DFT results

According to rev-vdW-DF2, MoTaSTe3 [#156] ([1-100] axis strained uniaxially by -2.4%) has a strain averaged over the two transverse directions of 0.441 %. At the LDA level, Zn3LuPAs2 [#187] ([0001] axis strained uniaxially by +1%) shows a strain averaged over the two transverse directions of -0.100 %. According to GGA-PBE, 8H-carborundum ([1-100] axis strained uniaxially by -0.8%) has a strain averaged over the two transverse directions of 0.117 %. According to GGA-PBE, chalcopyrite CuGaTe2 [I-42d] (-0.75% uniaxial strain along [001]) has a strain averaged over the two transverse directions of 0.264 %.